Simulation summary

- unsupported 6-cation-layer (100) slab cleaved from ferroelectric o-Hf0.5Zr0.5O2 (Pca21), c-axis polarization, alternating hafnium and zirconium planes, NH3 uptake of 1 per 26 Å² per side: LDA on r2SCAN+rVV10 geometries (remark: not checked against measurements; the bare film is only metastable) binding energy per adsorbed NH3 relative to the pristine film (negative for favorable binding) -1.793 eV
- polar o-HfO2 (011) (bulk Pmn2_1, free-standing slab, 5 cation layers), hkl in the 3.4 × 5.1 × 3.8 Å cell setting, NH-for-O substitution at 2 per 43 Å² on each face: one-shot HSE06 on r2SCAN+rVV10 orbitals and geometries (remark: not checked against measurements; includes the effect of the field from its faces' net charge; it may have no barrier to the lower form; rough, as the bare film leaves this phase; only metastable) E(products) − E(reactants) per O replaced by NH when the bare slab reacts with NH3 and liberates H2O 2.023 eV
- isolated slab with 6 metal-atom layers built from bulk antipolar Pbca ZrO2 in the (100) orientation, hkl in the 10.1 × 5.3 × 5.1 Å cell setting, NH-for-O substitution at 2 per 27 Å² on each face: one-shot HSE06 on r2SCAN+rVV10 orbitals and geometries (remark: not checked against measurements; the bare film is only metastable) E(products) − E(reactants) per O replaced by NH when the bare slab reacts with NH3 and liberates H2O 0.840 eV